Simulation summary

At the MACE-MPA-0 (machine-learned potential) level, Nb4Co5NiAl2 in Amm2, orthorhombic (remark: doubtful: the cell and its end members may not have kept one structure) shows an energy of mixing from Nb2Co3Al and Nb2Ni3Al in the P63/mmc structure of -2.695 meV/atom.